Calculated properties

According to GAM, a sheet of ordered MoS₁.₅Te₀.₅ (remark: doubtful) has an E_vac − E_CBM of 4.48 eV. At the DFT (LDA) level, a sheet of NbSe₂Cl₂ (+2% in-plane uniaxial strain perpendicular to the shortest lattice vector) shows an E_vac − E_CBM of 4.39 eV. According to hybrid DFT (HSE06), a sheet of zirconium(IV) selenide (fixed ZrS₂ cell) has an E_vac − E_CBM of 5.02 eV. At the hybrid DFT (HSE06) level, a sheet of chromium(III) oxide chloride (+1% in-plane uniaxial strain perpendicular to the shortest lattice vector) shows an E_vac − E_CBM of 4.31 eV. According to DFT (r2SCAN), a sheet of SnS2 has an E_vac − E_CBM of 5.15 eV. At the sX-LDA level, a sheet of Ge2Bi2Se5 (+0.5% biaxial strain in its plane) shows an E_vac − E_CBM of 5.24 eV. According to DFT (r2SCAN), a sheet of PbFI has an E_vac − E_CBM of 4.14 eV. At the hybrid DFT (HSE06) level, a sheet of bismuth tellurium chloride (remark: doubtful) shows an E_vac − E_CBM of 3.99 eV. According to HSE06@PBE, a sheet of Hg₆TeS₃Se₂ (strained +2.4% along both in-plane axes) (remark: doubtful) has an E_vac − E_CBM of 4.83 eV. According to DFT (LDA), a sheet of ScGeBiTe₄ (remark: doubtful) has an E_vac − E_CBM of 5.08 eV. At the mTASK level, a sheet of WMoS₃Se (+1% in-plane uniaxial strain perpendicular to the shortest lattice vector) (remark: doubtful) shows an E_vac − E_CBM of 4.02 eV. According to DFT (LDA), a sheet of WSeTe has an E_vac − E_CBM of 4.66 eV.